Computed values

With r2SCAN+rVV10//rev-vdW-DF2, we obtain for Al(CH3CH(CH2)CH3)I adsorbed on Al-terminated θ-CuAl2(001) (remark: the same calculation in rev-vdW-DF2 missed its lab check) an energy of formation from Al(s), CH<sub>4</sub>(g), HI(g) and H<sub>2</sub>(g) of 0.58 eV.

With rev-vdW-DF2, we obtain for OH* on Co/Si-terminated CoSi(100) (remark: this method missed its lab check) a ΔE<sub>f</sub> [H<sub>2</sub>O(g)/H<sub>2</sub>(g) reference] of -0.85 eV.

With DD-PBE0, we obtain for oxygen interstitial (O_i) in low-density amorphous InGaZnO<sub>4</sub>, density 4.75 g/cc (at a site where it rests at charge 0 as a peroxide ion, with O bonded to Zn at 1.92 Å, In at 2.20 Å, and O bonded to In at 2.14 Å, In at 2.31 Å, Fermi level at the conduction band minimum, against ½O2) (remark: a learned potential made the glass; not checked against measurements, and a related check on crystals missed; one site in one model; includes a lasting rearrangement of the glass) a defect formation energy E^f[X^q] for q = 0 of 0.68 eV.

With HSE06 (relaxed in HSE06), we obtain for interstitial N<sub>2</sub> in amorphous In-Zn-O (In:Zn = 1:1) (at a site beside a void where it rests at charge 0 as an N2 molecule, with N bonded to Zn at 2.36 Å, and N bonded to Zn at 2.37 Å, Fermi level at the conduction band minimum, against N2 gas) (remark: a learned potential made the glass; not checked against measurements; without dispersion; one site in one model) a defect formation energy E^f[X^q] for q = 0 of 2.18 eV.